First-principles data

Formula & Symmetry & Case & Theory & Density of states within about 0.4 eV of the Fermi level [states/eV per atom] \\
\hline
TaTiW2 & P2/m & Bi replacing W (BiW), 25% Bi-doped & LDA & 0.783 \\
Ti (titanium) & P6/mmm & substitutional Ta dopant (TaTi) (11-fold site), 1 in every 36 substituted & LDA & 1.106 \\